{"compound": "θ-TaN(0001) with 1 ML NH on the next-layer N sites", "system": "MoF6 adsorbed, 0.89 nm² supercell", "method": "r2SCAN+rVV10", "remark": "includes a rearrangement of the surface", "d(F_ads–Ta_surf), shortest [angstrom]": 2.14, "d(F_ads–H_surf), shortest [angstrom]": 2.02, "adsorption-induced elongation of the molecule's longest-stretched Mo-F bond [%]": 16, "net Bader charge of the adsorbed molecule [e]": -1.66}